Computed values

Crystal, System, Theory, Remark, Result
amorphous In-Zn oxide (In:Zn = 5:1), "O atom (bonded to 4 In; 3.06 Å from the defect) at an O vacancy holding two H (charge 0; as two H on metals; the missing O was bonded to 3 In; nearest metals In at 1.8 Å, In at 2.2 Å, In at 2.3 Å, In at 3.1 Å and In at 3.3 Å)", LAK on r²SCAN geometries, such values missed their lab check; a learned potential made the glass; includes a lasting rearrangement of the glass, ¹⁷O quadrupole coupling C_Q (eQV_zz/h) -2.53 MHz
amorphous In-Ga-Zn oxide (In:Ga:Zn = 1:3:6), "O atom (bonded to 2 In and 2 Zn; 3.31 Å from the defect) at an O vacancy holding one H (charge +1; as H on metal; the missing O was bonded to 3 In and 1 Zn; nearest metals In at 2.2 Å, In at 2.5 Å, Zn at 2.5 Å, In at 2.5 Å and In at 3.0 Å)", r2SCAN meta-GGA, "not checked against measurements; a learned potential made the glass; without the cell's charged background, about 0.2 eV higher per unit of positive charge; with the core hole its sign may differ", "initial-state contribution to the O 1s binding energy shift from the average over O atoms in the defect-free film 0.34 eV; O 1s binding energy shift in the initial-state approximation, relative to the same atom without the defect 0.00 eV"